We ran DFT (PBEsol) on rhombohedral Ge2TeSe in No. 160 and found that its effective mass of electrons is 0.33 m0.